Computed values

compound  symmetry  theory  result  experiment
orthorhombic SrLaCu2O4  Pmma, orthorhombic  HSE06  energy of formation -2.0 eV per atom  -
(0001) hexagonal Fe3Ga2Ge surface  P6/mmm, hexagonal  r2SCAN  surface energy 1.6 J/m²  -
tetragonal SrCdHf2O6  P42/nmc, tetragonal  r2SCAN  volume 13 Å³ per atom  -
rutile TiO2  -  r2SCAN  density 4.25 g/cm³; energy above competing phases 14 meV/atom; cohesive energy 6.77 eV/atom  density 4.26 g/cm³ (rutile, white pigment), cohesive energy 6.6 eV per atom (rutile)